Task: estimate the r2SCAN meta-GGA result for Ba₆MgAu₂ (Immm).
Answer: μ0M 0.013 T and spin polarization of the density of states at the Fermi level -17 %

Q: What does r2SCAN+rVV10 give for NaMgPSO₃·9H₂O (P2₁)?
A: The hole eff. mass (2° from a) is 3.9 mₑ, the hole effective mass along b is 9.6 mₑ and the hole effective mass at 2° from the normal to the ab plane is 25 mₑ.

Q: What does r2SCAN+U give for MgFeTi(PO₄)₃ (R3c)?
A: The me* (DOS) is 15 mₑ, the 300 K effective density of conduction-band states NC is 1.4e+21 cm⁻³, the splitting between the lowest CB and the next like-spin CB is 0.07 eV, the hole mass is 2.7 mₑ, the m*_DOS,h is 3.3 mₑ and the effective density of states for holes at room temperature is 1.5e+20 cm⁻³.

Task: estimate the r2SCAN meta-GGA result for Sc2MgAg (Fm-3m).
Answer: average Bader charge of Sc 1.32 e, average Bader charge of Mg 0.22 e and average Bader charge of Ag -2.87 e

Q: What does r2SCAN meta-GGA give for Mn3Sn2 (Pnma)?
A: The C11 is 148 GPa, the C12 is 29.6 GPa, the C13 is 40.5 GPa, the C22 is 155 GPa, the C23 is 33.1 GPa and the C33 is 126 GPa.

Q: What does r2SCAN+rVV10 give for In8Te12S3 (C2/c)?
A: The effective electron mass in the a direction is 0.22 mₑ, the electron effective mass perpendicular to the ab plane is 0.92 mₑ and the electron effective mass along b is 1.0 mₑ.

Task: estimate the r2SCAN+U result for TlNiMo2O8 (P-3m1).
Answer: average Bader charge of Tl 1.23 e, average Bader charge of Ni 1.48 e, average Bader charge of Mo 2.75 e and average Bader charge of O -1.03 e

Task: estimate the HSE06 hybrid DFT result for KNaAs₃ (Fmmm).
Answer: calculated minimum direct band gap 0.64 eV, calculated band-gap energy (incl. SOC) 0.32 eV and calculated Eg^dir (with SOC) 0.62 eV